DFT results

formula; space group; system; theory; remark; result
an extra Ta atom in amorphous SiO2; -; charge +3, Fermi level at mid-gap, mean over cells' lowest sites; HSE06 on r2SCAN geometries; "not checked against measurements; a learned potential made the glass"; solution energy (against a free Ta atom) -1.86 eV
MgSiO₃ in non-crystalline form; -; one Kr atom, at the minimum-energy site of one simulation cell, centre 2.61 Å from the closest atom of the guest-free glass, closest contact Kr···Mg = 2.64 Å; r2SCAN+rVV10; "not checked against measurements; a learned potential made the glass; bonds of the glass change"; "solution energy (from the free gas, negative if bound) 0.64 eV; zero-point correction to the solution energy 0.02 eV"
excess K atom in non-crystalline Pd₈₀Si₂₀; -; initial guess: largest voids, structure relaxed, mean across sites; PBEsol on r2SCAN geometries; "not checked against measurements; a learned potential made the glass"; "solution energy (against bulk K) 2.02 eV; solution energy at the easiest hop's saddle (against bulk K) 3.33 eV"
ditungsten carbide; P3̄1m; Bi at the W position; RPBE on r2SCAN geometries; not checked against measurements; solution energy (against bulk Bi and bulk W) 5.51 eV
Ti2N; P42/mnm; B trapped at a vacancy of N, B next to 6 Ti, including the vacancy's formation, B taken from B2H6 with release of H2, removed N referred to the pure element; RPBE on rescaled r2SCAN geometries; not checked against measurements; "solution energy (without zero-point energy) 2.62 eV; solution energy (with zero-point energy from r2SCAN) 2.30 eV"
Ti₂AlN; P6₃/mmc; Sb interstitial; RPBE on r2SCAN geometries; "not checked against measurements; it pushes an atom of Al off its site"; solution energy (against bulk Sb) 2.28 eV
scandium trialuminide; Pm3̄m; Sb at the Sc position, chemical potentials bounded by the elemental phases or spontaneous vacancy formation, competing compounds not considered; RPBE on r2SCAN geometries; not checked against measurements; "solution energy (Al-rich, Sb from bulk Sb) 2.12 eV; solution energy (Sc-rich, Sb from bulk Sb) 3.87 eV"
titanium disilicide; Fddd; K at the Si position; RPBE on r2SCAN geometries; not checked against measurements; solution energy (against bulk K and bulk Si) 5.70 eV
Hf; P63/mmc; Ga on Hf's site; RPBE on r2SCAN geometries; not checked against measurements; solution energy (against bulk Ga) -0.50 eV
niobium disilicide; P6₂22; B interstitial, B in its ground-state site, adjacent to 4 Si and 4 Nb, alpha-rhombohedral boron as the reference state; r2SCAN+rVV10 on rescaled r2SCAN geometries; not checked against measurements; solution energy (without zero-point energy) 0.94 eV
rhodium aluminide; Pm3̄m; bound I–vacancy pair, with the vacancy on the Rh site,, I coordinated by 8 Al and 6 Rh, vacancy formation energy included, I from HI releasing H₂, removed Rh referenced to elemental Rh; PBEsol on rescaled r2SCAN geometries; not checked against measurements; "solution energy (without zero-point energy) 7.08 eV; solution energy (with zero-point energy from r2SCAN) 7.10 eV"
HfB2; P6/mmm; F trapped at a vacancy of Hf, F next to 6 B and 2 Hf, including the vacancy's formation, F taken from HF with release of H2, removed Hf referred to the pure element; r2SCAN+rVV10 on rescaled r2SCAN geometries; not checked against measurements; "solution energy (without zero-point energy) 7.62 eV; solution energy (with zero-point energy from r2SCAN) 7.56 eV"
CoSi2; Fm-3m; K on Co's site, rich limits set by the pure elements or spontaneous vacancies, ignoring other compounds; RPBE on r2SCAN geometries; not checked against measurements; "solution energy (Co-rich, K from bulk K) 6.68 eV; solution energy (Si-rich, K from bulk K) 5.44 eV"
rhodium silicide; Pnma; Ge at the Rh position; RPBE on r2SCAN geometries; not checked against measurements; solution energy (against bulk Ge and bulk Rh) 2.99 eV
an extra Ga atom in densified amorphous SiO2; -; charge +3, Fermi level at mid-gap, mean over cells' lowest sites; PBEsol on r2SCAN geometries; "not checked against measurements; the glass is a bond-switching model"; "solution energy (against bulk Ga) 5.38 eV; solution energy (against a free Ga atom) 2.32 eV"
zirconium disilicide; Cmcm; Ni at the Si position, lowest of the nonequivalent sites, elemental-reference or zero-vacancy-energy bounds for the rich limits, equilibrium with other compounds disregarded; PBEsol on r2SCAN geometries; not checked against measurements; "solution energy (Zr-rich, Ni from bulk Ni) -1.07 eV; solution energy (Si-rich, Ni from bulk Ni) 0.07 eV"